{"compound": "hydrogenated amorphous silicon, with 10% H (modelled as H12Si108)", "system": "reaction Si-H + NH3 → Si-NH2 + H2 of one molecule with one Si-H bond, at one 1.5 Å bond picked as typical, with the attacked Si bonded to H at 1.50, Si at 2.33, Si at 2.35 and Si at 2.48 Å, and the leaving H to 1 Si", "method": "r2SCAN+rVV10", "remark": "barely checked against measurements; a learned potential made the glass; some cells of the glass have a lower form; probably about 0.2 eV too low, to judge by coupled cluster on molecules; the highest of 2 saddles", "ΔE‡ (relative to the separated gas molecule and glass) [eV]": 1.13}
{"compound": "α-cristobalite SiO2(101) with 4.9 single silanols per nm²", "system": "reaction O-SiH(NMe2)2* + OH → O-SiH(NMe2)(OH)* + NMe2 (ligand's substitution by a radical; following O-H* + SiH(NMe2)3 → O-SiH(NMe2)2* + HNMe2; the grafted Si is bonded to one O of the surface), 1.63 nm² cell", "method": "r2SCAN+rVV10", "remark": "not checked against measurements; a higher saddle may lie on the way", "TS energy relative to isolated reactants [eV]": -1.83, "reverse barrier from the adsorbed products [eV]": 0.45, "maximum rise in energy from any state to a later one on the full reaction and desorption profile [eV]": 0.73}
{"compound": "AlN(0001)-(2×2)-Al_ad, clean surface", "system": "reaction N2H4(g) → NH2* + NH2* (dissociative adsorption; NH2 goes to the Al adatom and NH2 to the Al rest atom) at an adatom and the nearest rest atom (bare Al and bare Al), surface supercell of 1.00 nm²", "method": "rev-vdW-DF2//r2SCAN+rVV10", "remark": "r2SCAN+rVV10 missed its lab check on barriers", "ETS relative to separated reactants [eV]": -1.27, "reverse activation barrier Ea(rev) [eV]": 3.43}
{"compound": "amorphous As2Se3", "system": "reaction As-Se + NH3 → As-NH2 + H-Se of one molecule with one As-Se bond, mean over 3 typical bonds", "method": "PBE0-D3(BJ) on r2SCAN+rVV10 geometries", "remark": "barely checked against measurements; a learned potential made the glass; probably about 0.2 eV too low, to judge by coupled cluster on molecules; at some sites the attacked bond doesn't fully break; a higher saddle may lie on the way; at some sites a higher saddle may lie on the way", "ΔE‡ (relative to the separated gas molecule and glass) [eV]": 1.35}
{"compound": "a-SiBCN containing 8 at.% H (Si₂₈B₂₄N₅₄C₈H₁₀ cell)", "system": "reaction B-N + CH3OH → B-OCH3 + H-N of one molecule with one B-N bond, one typical site, d(B–N) = 1.43 Å, attacked B bound to 2 N + 1 C, leaving N to 2 B + 1 Si, ∠(attacked–leaving–neighbor) = 107°, 120°", "method": "PBE0-D3(BJ) on r2SCAN+rVV10 geometries", "remark": "barely checked against measurements; the glass is a bond-switching model; other bonds change too; this glass's gap and easiest reactions may be those of defects; probably about 0.2 eV too low, to judge by coupled cluster on molecules; the highest of 2 saddles; the H passes by way of another atom; the attacked bond doesn't fully break", "ΔE‡ (relative to the separated gas molecule and glass) [eV]": 0.79, "E_act with respect to the molecule's most favorable state next to the bond [eV]": 1.70}
{"compound": "amorphous Hf2Si2O5N2", "system": "reaction Si-O + HCl → Si-Cl + H-O of one molecule with one Si-O bond, at one 1.67 Å bond picked as typical, with the attacked Si bonded to 2 O and 2 N, and the leaving O to 2 Si at an angle of 129° to the bond", "method": "PBE0-D3(BJ) on r2SCAN+rVV10 geometries", "remark": "barely checked against measurements; a learned potential made the glass; other bonds change too; probably about 0.2 eV too low, to judge by coupled cluster on molecules; the search is unsure in glasses with a metal; the highest of 2 saddles", "ΔE‡ (relative to the separated gas molecule and glass) [eV]": 1.57, "E_act with respect to the molecule's most favorable state next to the bond [eV]": 0.15}
{"compound": "amorphous Si₄₀O₇₀ cell representing SiOₓ at x = 1.75", "system": "reaction Si-Si + HBr → Si-Br + H-Si of one molecule with one Si-Si bond, breaking one 2.32 Å bond picked to give a low-energy transition state, where the target Si bonds to 3 O and 1 Si and the outgoing Si to 3 O and 1 Si, making angles of 104°, 114° and 115° with the bond being broken", "method": "rev-vdW-DF2 on r2SCAN+rVV10 geometries", "remark": "barely checked against measurements; the glass is a bond-switching model; other bonds change too; probably about 0.2 eV too low, to judge by coupled cluster on molecules", "ΔE‡ (relative to the separated gas molecule and glass) [eV]": 0.84, "E_act with respect to the molecule's most favorable state next to the bond [eV]": 1.18}
{"compound": "amorphous InGaZnO4", "system": "reaction In-O + NH3 → In-NH2 + H-O of one molecule with one In-O bond, mean over 3 typical bonds", "method": "r2SCAN on r2SCAN+rVV10 geometries", "remark": "barely checked against measurements; a learned potential made the glass; probably about 0.2 eV too low, to judge by coupled cluster on molecules; the search is unsure in glasses with a metal; at some sites the attacked bond doesn't fully break", "ΔE‡ (relative to the separated gas molecule and glass) [eV]": 2.42}
{"compound": "p-OSG (SiCOH) with 2 CH3 per 3 Si (cell composition Si₂₇C₁₈O₄₅H₅₄)", "system": "reaction Si-O + CH3OH → Si-OCH3 + H-O of one molecule with one Si-O bond, attack at the Si of one SiO3C1 unit, 1.64 Å bond picked for low saddle-point energy, leaving O shared by 2 Si with a bridging angle of 128°", "method": "PBE0-D3(BJ) on r2SCAN+rVV10 geometries", "remark": "barely checked against measurements; the glass is a bond-switching model; probably about 0.2 eV too low, to judge by coupled cluster on molecules", "ΔE‡ (relative to the separated gas molecule and glass) [eV]": 0.94, "E_act with respect to the molecule's most favorable state next to the bond [eV]": 1.38}
{"compound": "silicon-rich hydrogenated amorphous silicon nitride (SiN:H) with 13% H (modelled as Si52N56H16)", "system": "reaction Si-N + HCl → Si-Cl + H-N of one molecule with one Si-N bond, at one 1.78 Å bond picked for a low transition state, with the attacked Si bonded to 3 N and 1 Si, and the leaving N to 3 Si at angles of 103° and 113° to the bond", "method": "PBE0-D3(BJ) on r2SCAN+rVV10 geometries", "remark": "barely checked against measurements; the glass is a bond-switching model; probably about 0.2 eV too low, to judge by coupled cluster on molecules; the attacked bond doesn't fully break", "ΔE‡ (relative to the separated gas molecule and glass) [eV]": -0.30, "E_act with respect to the molecule's most favorable state next to the bond [eV]": 0.18}
{"compound": "amorphous SiOCN with 11% H (modelled as Si40O40N18C10H14)", "system": "reaction Si-C + H2S → Si-SH + H-C of one molecule with one Si-C bond, at one 1.88 Å bond picked as typical, with the attacked Si bonded to 2 O, 1 N and 1 C, and the leaving C to 4 Si at angles of 105°, 111° and 122° to the bond", "method": "r2SCAN+rVV10", "remark": "barely checked against measurements; the glass is a bond-switching model; probably about 0.2 eV too low, to judge by coupled cluster on molecules", "ΔE‡ (relative to the separated gas molecule and glass) [eV]": 2.41, "E_act with respect to the molecule's most favorable state next to the bond [eV]": 2.84}
{"compound": "amorphous GeSe", "system": "reaction Ge-Ge + H2S → Ge-SH + H-Ge of one molecule with one Ge-Ge bond, at one 2.5 Å bond picked for a low product and as typical, with the attacked Ge bonded to 3 Se and 1 Ge, and the leaving Ge to 4 Ge at angles of 82°, 107° and 112° to the bond", "method": "r2SCAN+rVV10", "remark": "barely checked against measurements; a learned potential made the glass; probably about 0.2 eV too low, to judge by coupled cluster on molecules", "ΔE‡ (relative to the separated gas molecule and glass) [eV]": 1.73, "E_act with respect to the molecule's most favorable state next to the bond [eV]": 0.77}
{"compound": "In₂O₃ in the amorphous state", "system": "reaction In-O + H2 → In-H + H-O of one molecule with one In-O bond, site: one bond selected for low TS energy, length: 2.13 Å, attacked In neighbours: 5 O, leaving O neighbours: 4 In, angles to the bond at O: 102°, 112°, 141°", "method": "PBE0-D3(BJ) on r2SCAN+rVV10 geometries", "remark": "barely checked against measurements; a learned potential made the glass; other bonds change too; probably about 0.2 eV too low, to judge by coupled cluster on molecules; the search is unsure in glasses with a metal; reducing the cations instead may be far more favourable; includes a lasting rearrangement of the glass", "ΔE‡ (relative to the separated gas molecule and glass) [eV]": 0.59}
{"compound": "Si₂N₂O in the amorphous state", "system": "reaction Si-O + H2S → Si-SH + H-O of one molecule with one Si-O bond, min. found across such bonds", "method": "PBE0-D3(BJ) on r2SCAN+rVV10 geometries", "remark": "barely checked against measurements; a learned potential made the glass; probably about 0.2 eV too low, to judge by coupled cluster on molecules; the attacked bond doesn't fully break", "ΔE‡ (relative to the separated gas molecule and glass) [eV]": 0.53}
{"compound": "WO₃ in the amorphous state", "system": "reaction W-O + HF → W-F + H-O of one molecule with one W-O bond, for one representative 1.94 Å W–O bond, attacked W coordinated by 6 O, leaving O by 2 W, W–O–W angle 121°", "method": "PBE0-D3(BJ) on r2SCAN+rVV10 geometries", "remark": "barely checked against measurements; a learned potential made the glass; its cells are open ones, with large voids; probably about 0.2 eV too low, to judge by coupled cluster on molecules; the search is unsure in glasses with a metal; the attacked bond doesn't fully break", "ΔE‡ (relative to the separated gas molecule and glass) [eV]": 0.82, "E_act with respect to the molecule's most favorable state next to the bond [eV]": 1.11}
{"compound": "GeSe₂ in the amorphous state", "system": "reaction Ge-Se + NH3 → Ge-NH2 + H-Se of one molecule with one Ge-Se bond, for one representative 2.4 Å Ge–Se bond, attacked Ge coordinated by 4 Se, leaving Se by 2 Ge, Ge–Se–Ge angle 101°", "method": "rev-vdW-DF2 on r2SCAN+rVV10 geometries", "remark": "barely checked against measurements; a learned potential made the glass; probably about 0.2 eV too low, to judge by coupled cluster on molecules; the highest of 2 saddles; a higher saddle may lie on the way", "ΔE‡ (relative to the separated gas molecule and glass) [eV]": 1.41, "E_act with respect to the molecule's most favorable state next to the bond [eV]": 1.10}
{"compound": "HfSiO₄ in the amorphous state", "system": "reaction Hf-O + CH3OH → Hf-OCH3 + H-O of one molecule with one Hf-O bond, one typical reaction site, bond length 2.19 Å, first shell of the attacked Hf: 7 O, of the leaving O: 1 Si and 2 Hf at 87° and 136° to the bond", "method": "r2SCAN on r2SCAN+rVV10 geometries", "remark": "barely checked against measurements; a learned potential made the glass; other bonds change too; probably about 0.2 eV too low, to judge by coupled cluster on molecules; the search is unsure in glasses with a metal; the attacked bond doesn't fully break", "ΔE‡ (relative to the separated gas molecule and glass) [eV]": 2.33}
{"compound": "amorphous AlOF", "system": "ligand transfer F* + HCOOH → HCOO* + HF, which hands HCOO to a top Al atom (originally bonded to 4 F and 2 O), 1.39 nm² cell", "method": "rev-vdW-DF2//r2SCAN+rVV10", "remark": "r2SCAN+rVV10 missed its lab check on barriers; a higher saddle may lie on the way; one site of one small amorphous model; the barrier may be largely the molecule's release from another site; the starting site has a lower form", "transition state energy with respect to the separated reactants [eV]": 0.47, "ETS − E_intermediate for the reverse step [eV]": 0.56}